Calculations on Fe3Cu2Co2 [C2/m] with MACE-MPA-0 (machine-learned potential) yield a formation energy of 0.1 eV/atom.
With PBEsol, we obtain for BiSbS₃ [Cc, monoclinic] a formation energy of -0.3 eV/atom.
Calculations on beta-indium(II) selenide (starting from the P63/mmc structure) with rVV10 yield a formation energy of -0.5 eV/atom. As measured, InSe (phase not stated) has a formation enthalpy of -118 kJ/mol, or -0.6115 eV/atom (298.15 K).
With HSE06, we obtain for LiSeO₂F [P2₁/m, monoclinic] a formation energy of -1.5 eV/atom.
Calculations on TaRuCuPt [Pmmm, orthorhombic] with BEEF-vdW yield a formation energy of -0.4 eV/atom.
With BEEF-vdW, we obtain for Ba₂AuAg₃Sn₄ [P4̄m2, tetragonal] a formation energy of -0.4 eV/atom.
With r2SCAN, we obtain for Al5As4P [I-4] a formation energy of -0.7 eV/atom.
Calculations on Ta₄WC₄ [I4/m, tetragonal] with MACE-MPA-0 (machine-learned potential) yield a formation energy of -0.5 eV/atom.
Calculations on Mn₂Fe₅Co₃ [P2/m, monoclinic] with rev-vdW-DF2 (remark: doubtful: it includes the strain energy of another functional's geometry) yield a formation energy of 0.0 eV/atom.
Calculations on MoNbV₂C₃ [R3m, rhombohedral] with HSE06 yield a formation energy of -0.4 eV/atom.
With PBE+U, we obtain for Cs₂KV₂F₉ [P6₃/mmc, hexagonal] a formation energy of -3.2 eV/atom.
Calculations on In2BiAs [P-4m2] with SCAN+rVV10 yield a formation energy of -0.1 eV/atom.